Al8As5Sb3 (space group #8); PET-OMat-S (machine-learned potential); lowest ω_opt(Γ) (< 0 if imaginary) 51.50 1/cm